Computed values

α-cristobalite SiO2(101) with 4.9 single Si-OH groups per nm², reaction O-H* + SiCl4 → O-SiCl3* + HCl (first ligand exchange), 1.63 nm² cell
functional: RPBE//r²SCAN+rVV10
remark: r2SCAN+rVV10 missed its lab check on barriers
transition-state energy relative to the adsorbed state: 1.13 eV
transition state energy with respect to the isolated reactants: 1.38 eV
E_a,rev (from adsorbed products): 1.54 eV
energetic span of the reaction path, desorption included (largest rise from any state to a later one): 1.38 eV

Ru(0001) with a 0.25 ML p(2×2) O overlayer in hcp hollow sites, reaction Pt(MeCp)Me3 → C9H15Pt* + H* (dissociative adsorption), 1.01 nm² cell
functional: RPBE//r²SCAN+rVV10
remark: r2SCAN+rVV10 missed its lab check on barriers
transition-state energy relative to the adsorbed state: 1.47 eV
transition state energy with respect to the isolated reactants: 1.83 eV
barrier for the reverse reaction: 0.09 eV
overall reaction barrier, maximum energy rise from any state to a subsequent state: 1.83 eV